Simulation summary

| formula | symmetry | functional | result |
|---|---|---|---|
| Sr6Rh5O15 | R32 | r2SCAN shifted to the HSE06 gap | refractive index at 589 nm 2.51 |
| AgO6Ta2 | C2/m | r2SCAN shifted to the HSE06 gap | refractive index at 589 nm 4.92 |
| B2BiCaO6 | R-3 | r2SCAN shifted to the HSE06 gap | refractive index at 589 nm (E ⊥ c) 3.25; refractive index n in the crystallographic c direction at λ = 589 nm 2.11 |
| C36H16N4O2 | P-1 | r2SCAN+rVV10 shifted to the HSE06 gap | refractive index at 589 nm 1.36 |
| NiO8S2 | C2/m | r2SCAN+U+rVV10 shifted to the HSE06 gap | refractive index at 589 nm 2.50 |
| BF5In2 | Cm | r2SCAN+rVV10 shifted to the HSE06 gap | refractive index at 589 nm 2.31 |
| C26H10F2N4Se2 | P-1 | r2SCAN+rVV10 shifted to the HSE06 gap | refractive index at 589 nm 1.58 |
| BiCl2Zr | P-1 | r2SCAN shifted to the HSE06 gap with spin–orbit coupling | refractive index at 589 nm 2.95 |
| AgCs2I5 | Fmmm | r2SCAN+rVV10 shifted to the HSE06 gap | refractive index at 589 nm 2.36 |
| Ag2F5H2 | C2/m | r2SCAN shifted to the HSE06 gap | refractive index at 589 nm 0.78 |
| C8H12N6O6 | P21/c | r2SCAN+rVV10 shifted to the HSE06 gap | refractive index at 589 nm 4.66 |
| MgO8S2Tl | R-3 | r2SCAN shifted to the HSE06 gap | refractive index at 589 nm 0.81 |